[B1WC] Mg4Te7O (space group R3) (remark: doubtful: it includes the strain energy of another functional's geometry): ΔE_mix vs. Pa-3 MgO2 and Pa-3 MgTe2 = 53.47 meV atom⁻¹